Re3S3Se2Te [#156] / rev-vdW-DF2 / volume per atom: 19.5 Å³ per atom
Pt3Rh3Al2 [Pmmm] / r²SCAN+rVV10 (remark: doubtful: it includes the strain energy of another functional's geometry) / formation energy: -0.61 eV/atom